Within MS-PBEl, the Si_Ge defect in In4La3Ge (#140) (1 in every 4 substituted) is found to have a density of states within about 0.4 eV of the Fermi level of 0.623 states/eV per atom.